Within DFT-r2SCAN, a (10-1) slab of layered Li2Ti3O7 is found to have a surface energy of 0.81 J/m2. Within r2SCAN+rVV10, a (31-42) slab of Au6 O1 Rb12 (R-3) (remark: perhaps lowered by a distortion) is found to have a surface energy of 0.21 J/m2. Within DFT-PBEsol, a (113) slab of Ni13 Ti3 (P4/mmm) is found to have a surface energy of 2.60 J/m2. The (310) surface of Zr4FePt (I422) was studied in DFT-r2SCAN, where its surface energy equals 1.82 J/m2. Within r2SCAN+D4, a (0001) slab of Si1 Te1 (R3m) is found to have a surface energy of 0.32 J/m2. A (11-21) slab of Mg1 Ni1 Te2 (P-3m1) was studied in DFT-r2SCAN, where its surface energy equals 0.46 J/m2. Within DFT-r2SCAN, a (010) slab of Ir2 Y1 Zr3 (Pmc21) is found to have a surface energy of 1.41 J/m2. Within DFT (LDA), the (310) surface of MoCr3 (Cmcm) (no spin) is found to have a surface energy of 3.76 J/m2.